Computed values

crystal; space group; theory; remark; result; experiment
copper indium diselenide; Cmmm; r2SCAN+rVV10; -; formation energy per atom -0.5 eV/atom; CuInSe2 (I-42d): formation enthalpy -200 kJ/mol
Li5CoN3; C2/m; DFT-r2SCAN; -; total magnetic moment per atom 0.0 μ_B/atom; -
Hf5Pt2Cu3In3Sn2; C2; r2SCAN+rVV10; -; formation energy per atom -0.6 eV/atom; -
Cs4HfO4; Ibam; r2SCAN+rVV10; -; "crystal density 5.07 g/cm^3; energy relative to the most stable decomposition products 85 meV per atom; cohesive energy Ec 4.56 eV/atom"; -
EuIn2Ga8HfF36; C2; DFT-r2SCAN; the magnetic order is undecided; "maximum local magnetic moment 6.44 Bohr magnetons; μ_0M_s 0.12 T; magnitude of the spin polarisation of the Fermi-level density of states 74 %; energy by which FM order is favored over the best competing order 0.0 meV per magnetic atom"; -
(10-10) Zr2WRe3 surface; R-3; DFT-r2SCAN; -; electron work function 4.2 eV; -
Cu3Be2B3Te8; P222_1; a fit to the RPA's screening (on r2SCAN's bands); -; reciprocal screening length 1.24 Å⁻¹; -
NaLiLa6Co4Zn2B4; P4mm; r2SCAN+rVV10; -; "elastic shear modulus 30 GPa; Young's modulus 72 GPa"; -